[ωB97M-V//ωB97X-D3(BJ)] appearance of O⁺ from gaseous TeO₂(OH)₂ under electron impact (co-products: TeO(OH)₂ + 2 e⁻) (remark: not checked against measurements): thermochemical threshold Eth(0 K) = 15.80 eV